Simulation summary

Sr2MnMoO6 (P21/c) by r2SCAN+U shifted to the HSE06 gap -> refractive index at 589 nm nearly parallel to a* 2.51, principal refractive index at 589 nm (axis inclined 10° to c) 2.53, refractive index n_b at 589 nm 2.54